Computed values

* Pbcn W2C(101) on P63/mmc SrCuAs(0001): r2SCAN+rVV10 minimum distance across the interface d_min 2.53 Å, interface dipole potential step ΔV 2.18 eV